Computed values

TASK predicts that an As vacancy plus F close to the interface between Al2O3 and the cation-terminated (001) face of In0.5Ga0.5As (2.0 Å from interface 1 into the In0.5Ga0.5As, whose upper (001) face is cation-terminated and abuts Al2O3) (remark: one site in one model; shallow levels aren't counted) has an energetically favoured charge state with EF at the top of the In0.5Ga0.5As valence band of 2 e and a stable charge state at the CBM of In0.5Ga0.5As of 0.00 e.
TASK gives an As vacancy near the interface of pseudomorphic In0.5Al0.5As on In0.5Ga0.5As(001) (depth in In0.5Ga0.5As = 3.7 Å relative to interface 1, first-shell neighbours 2×Ga, 2×In) (remark: one site in one model; shallow levels aren't counted) an energetically favoured charge state with EF at the top of the In0.5Ga0.5As valence band of 1 e and a stable charge state at the CBM of In0.5Ga0.5As of -1 e.